With PBE, we obtain for lithium tin oxide (Li₈SnO₆) (R3̄) (at 9 GPa) (remark: doubtful) a harmonic average of the effective mass of holes over crystal directions of 1.864 m₀.
With r²SCAN, we obtain for barium zirconium titanium oxide (Ba₃ZrTi₂O₉) (Pmm2) (at 8 GPa) (remark: doubtful) a harmonic average of the effective mass of holes over crystal directions of 1.284 m₀.
Calculations on copper aluminum chloride (CuAlCl₄) (P2/m) (-2.4% uniaxial strain along [100]) with r²SCAN (remark: doubtful) yield a harmonic average of the effective mass of holes over crystal directions of 4.708 m₀.
With r²SCAN, we obtain for cadmium zinc oxide (CdZn₃O₄) (Pm) (+1.5% biaxial strain in the (001) plane) a harmonic average of the effective mass of holes over crystal directions of 0.414 m₀.
Calculations on scandium gallium aluminum oxide (Sc₂GaAlO₆) (R3) (+3% biaxial strain in the (0001) plane, other dimensions held) with MS2 (remark: doubtful) yield a harmonic average of the effective mass of holes over crystal directions of 1.099 m₀.
Calculations on ZrCl4 (P2/c) (+1.2% shear strain between [001] and [010]) with LDA (remark: doubtful) yield a harmonic average of the effective mass of holes over crystal directions of 1.415 m₀.
With rev-vdW-DF2, we obtain for Sc2GaAl2N5 (C2/m) a harmonic average of the effective mass of holes over crystal directions of 0.477 m₀.
Calculations on scandium gallium oxide (Sc₃GaO₆) (R3) (at 8 GPa) with LDA (remark: doubtful) yield a harmonic average of the effective mass of holes over crystal directions of 1.363 m₀.
With PBEsol, we obtain for barium strontium hafnium oxide (BaSrHf₂O₆) (Imm2) (at 20 GPa) a harmonic average of the effective mass of holes over crystal directions of 0.737 m₀.
With PBEsol, we obtain for zinc vanadium oxide (ZnV₂O₆) (C2) (+1.5% biaxial strain in the (001) plane) (remark: doubtful) a harmonic average of the effective mass of holes over crystal directions of 2.309 m₀.
With PBE, we obtain for Ge₅SiN₈ (R3̄m) (+2.25% biaxial strain in the (11-20) plane) (remark: doubtful) a harmonic average of the effective mass of holes over crystal directions of 0.967 m₀ and a strain energy of 15.89 meV per atom.
With PBEsol+D3, we obtain for indium aluminum nitride (In₂AlN₃) (P3m1) (-2% biaxial strain in the (0001) plane) (remark: doubtful: the gap is so narrow that the bands may be inverted) a harmonic average of the effective mass of holes over crystal directions of 0.209 m₀.